GGA-PBEsol run on ruthenium on the Sc sublattice at the Σ5 (310)[001] symmetric tilt grain boundary in L1₂-ordered Al3Sc, solute coverage of 0.95 nm⁻² (remark: not checked against measurements) finished: segregation energy from the same sort of site in bulk Al3Sc (negative if bound) (most stable site) = -0.97 eV
r²SCAN run on amorphous In-Ga-Zn oxide (In:Ga:Zn = 1:1:4), In atom (neighbours O at 2.13, 2.22, 2.22 and 2.25 Å; H at 1.95 Å; nearest metal Zn at 3.15 Å; 1.95 Å from the defect) at an O vacancy holding one H (charge 0; as H on metal; the missing O was bonded to 2 In and 2 Zn; nearest metals In at 1.9 Å, In at 2.2 Å, Zn at 2.3 Å, Zn at 2.5 Å and In at 3.5 Å) (remark: a learned potential made the glass; it may ionize in a larger cell; this form is never the stable one in HSE06) finished: net s spin on the atom (in its PAW sphere) = 0.033 electrons, net p spin on the atom (in its PAW sphere) = 0.043 electrons, net d spin on the atom (in its PAW sphere) = 0.008 electrons
r2SCAN-D4//ωB97X-D3(BJ) run on gas-phase dissociative attachment (e + ZnCl(NSi2H6) → NSi2H6 + ZnCl⁻) (remark: not checked against measurements) finished: thermochemical threshold energy at 0 K = 1.60 eV
r2SCAN+rVV10 run on GeAsSe (Pnna), Ni_i center finished: distance from the Ni atom to its nearest neighbour, Se (charge +1) = 2.32 Å, distance from the Ni atom to its nearest neighbour, Ge (charge 0) = 2.28 Å
HSE06 run on N on O's site in amorphous In-Zn oxide (In:Zn = 1:3), at an O site originally bonded to Zn at 1.95 Å, Zn at 1.99 Å, Zn at 2.04 Å, In at 2.08 Å, Fermi level at the conduction band minimum, against ½N2 and ½O2 (remark: a learned potential made the glass; not checked against measurements, and a related check on crystals missed; one site in one model; may include the glass's own relaxation) finished: formation energy (charge +1) = 5.07 eV, formation energy (charge -1) = 4.04 eV
RPBE-D3//r2SCAN+rVV10 run on WF6 adsorption on isolated single-layer h-BN without a substrate, molecular adsorption, coverage 0.74 nm⁻² (remark: not checked against measurements) finished: adsorption energy (negative if bound) = -0.25 eV
GGA-PBEsol run on a 6-atom Pt cluster on TiN(111), with a full layer of NH in the places of the next N, lowest form found, unreacted with the surface (remark: the same calculation in r2SCAN+rVV10 missed its lab check; a larger cell may hold a lower, longer shape; an idealized termination) finished: energy per atom relative to the bulk metal = 2.08 eV
LAK on r2SCAN geometries run on amorphous 4:2:3 indium-gallium-zinc oxide, Zn atom (bonded to 4 O at 1.86 to 2.02 Å), pristine structure from quench run 2 (remark: such values missed their lab check; a learned potential made the glass) finished: quadrupole coupling C_Q of ⁶⁷Zn = -27.4 MHz
PBEsol on rescaled r2SCAN geometries (VASP) run on AlP (F-43m), C on P's site at the intrinsic stacking fault on (111), in the q = -1 charge state (remark: not checked against measurements; uncertain by about 0.005 eV from the potential step across the fault) finished: segregation energy (on the site nearest the fault plane, negative if bound, from the side of the polar fault on which the guest's energy is lower) = 0.030 eV, segregation energy (on the lowest site near the fault, negative if bound, from the side of the polar fault on which the guest's energy is lower) = 0.013 eV
LDA run on polar orthorhombic ZrO2 with Te substituting for 6.25% of the cations, σ = 0, Zr30Te2O64 SQS (one configuration), homogeneous P reversal through P4_2/nmc (remark: the same calculation in r2SCAN+rVV10 missed its lab check; real films switch at far lower fields) finished: intrinsic coercive field from the path's steepest slope (forward) = 15.9 MV/cm, intrinsic coercive field from the path's steepest slope (backward) = 15.9 MV/cm
PBE0-D3(BJ)//ωB97X-D3(BJ) run on MoHF4···SiH3SiH2F product complex formed by gas-phase ligand exchange between MoF5 and Si2H6, multiplicity: doublet (remark: not checked against measurements) finished: enthalpy at 298 K relative to the separated reactants = -49.7 kJ/mol
HSE06 run on N on S's site in free-standing monolayer MoS2 (2H) under 2% biaxial tension (remark: not checked against measurements) finished: formation energy when neutral (from N2 gas and α-S) = 2.41 eV
r2SCAN+rVV10 run on RP-type layered perovskite Sr4Ti3O10, (001) film clamped to the lattice of SrMoO3, space group Aea2, the ideal Ruddlesden-Popper cell's axes a ≤ b (remark: not checked against measurements; its symmetry isn't settled) finished: mean polar displacement of Ti along a = 0.076 Å, mean polar displacement of Ti along b = 0.076 Å, mean polar displacement of Ti along c = 0.000 Å
rev-vdW-DF2 run on Si2H6 on the Si-terminated (111) facet of TiSi2 (C54 structure) after preadsorption of 4.4 CH3CH(CH3)O per nm², lateral cell area: 1.36 nm² (remark: this method missed its lab check on clean surfaces; the surface itself rearranges; the layer rearranges into a lower form than its reference; an adsorbed state may be short-lived; the search may have missed a lower arrangement of the layer; it binds differently on the clean surface) finished: change in adsorption energy from the clean surface (positive if weaker) = 0.34 eV
r2SCAN-D4//ωB97X-D3(BJ) run on dissociative attachment (e + MoH → Mo + H⁻, gas phase) (remark: not checked against measurements) finished: thermochemical threshold energy at 0 K = 1.62 eV
CCSD(T)//PBE0-D3(BJ) run on the gas-phase reaction Bi(NMe2)3 + H2O → Bi(NMe2)2(OH) + HNMe2 (remark: not checked against measurements) finished: reaction enthalpy at 298 K = -21.0 kJ/mol
r2SCAN+rVV10 run on Lu-doped monoclinic ZrO2 (P21/c) with Lu on 12.5% of cation sites and charge-compensating vacancies on 3.12% of O sites, cell and ions relaxed to zero stress, single Zr28Lu4O62 SQS cell (remark: not checked against measurements) finished: Hill bulk modulus = 166 GPa, Hill shear modulus = 87 GPa
transition-state theory on r2SCAN+rVV10 run on clean copper (111) surface, reaction HfCp(NMe2)3 → C11H22HfN3* + H* (by C-H scission; HfCp(NMe2)3 = (cyclopentadienyl)tris(dimethylamido)hafnium) at a full inhibitor layer of CF3COOH (bound by CF3COOH → C2O2F3* + ½ H2; 6.1 per nm²), less one molecule per cell,, 1.48 nm² supercell, gas pressure 10 Pa (remark: not checked against measurements; an unconfirmed saddle; the inhibitors move aside, over an unknown barrier; with estimated vibrations) finished: log10 of the reaction probability per collision (250 °C) = -5.2
HSE06 run on wurtzite GaN co-doped with Be (12.5% of cation sites) and Ti (12.5% of cation sites), cell and ions relaxed to zero stress, single Ga36Be6Ti6N48 SQS cell (remark: the same calculation in r2SCAN+rVV10 missed its lab check) finished: optical permittivity perpendicular to c = 5.43, optical permittivity along c = 5.64
rev-vdW-DF2//r2SCAN+rVV10 run on amorphous HfF4, reaction Hf* + 4 F* + 4 Al(CH3)3(g) → Hf vacancy + Hf(CH3)4(g) + 4 AlF(CH3)2(g) at a top Hf atom (originally bonded to 6 F), 1.39 nm² cell (remark: r2SCAN+rVV10 missed its lab check on which materials etch; one site of one small amorphous model) finished: overall reaction energy per atom removed = 3.43 eV
B2GP-PLYP-D3(BJ)//ωB97X-D3(BJ) run on the gas-phase dissociative ionization e⁻ + MoOClBr → MoOBr⁺ + Cl + 2 e⁻ (remark: not checked against measurements) finished: thermochemical threshold energy at 0 K = 12.54 eV
r2SCAN+rVV10 run on 180° DW on (010) in o-Zr0.964Si0.036O2 (Pca21), opposite tetragonal pattern on the two sides, polar layers in registry, local Pbca structure, one random alloy configuration, 168-site supercell (remark: not checked against measurements; a lower form on the path isn't counted) finished: wall energy = 7 mJ/m²
LAK on r2SCAN geometries run on amorphous In-Ga-Zn oxide (In:Ga:Zn = 1:2:1), O atom (neighbours Ga at 1.82 Å (which has 4 O), Zn at 1.99 Å (4 O), In at 2.16 Å (4 O); 3.06 Å from the defect) at an O vacancy (charge +1; the missing O was bonded to 1 In and 2 Ga; nearest metals Ga at 1.7 Å, In at 1.8 Å, Ga at 2.8 Å, Zn at 3.3 Å and Ga at 3.4 Å) (remark: not checked against measurements; a learned potential made the glass; this form is never the stable one in HSE06) finished: isotropic ¹⁷O hyperfine coupling = -46.9 MHz, principal ¹⁷O hyperfine value (smallest in size) = -33.2 MHz, principal ¹⁷O hyperfine value (middle in size) = -33.5 MHz, principal ¹⁷O hyperfine value (largest in size) = -73.9 MHz
HSE06 on r2SCAN geometries run on amorphous In-Ga oxide (In:Ga = 1:2), In atom (neighbours O at 2.03, 2.07, 2.09 and 2.13 Å; nearest metal Ga at 3.00 Å; 2.09 Å from the defect) at an O vacancy (charge +1; the missing O was bonded to 2 In and 2 Ga; nearest metals Ga at 1.8 Å, In at 2.1 Å, In at 2.2 Å, Ga at 2.5 Å and Ga at 3.8 Å) (remark: not checked against measurements; a learned potential made the glass; this method's Ga and In couplings were 30 to 70% too small in two measured radicals; the isotropic part lacks core polarization; this form is never the stable one in HSE06) finished: isotropic ¹¹⁵In hyperfine coupling = 307 MHz, principal ¹¹⁵In hyperfine value (smallest in size) = 282 MHz, principal ¹¹⁵In hyperfine value (middle in size) = 289 MHz, principal ¹¹⁵In hyperfine value (largest in size) = 348 MHz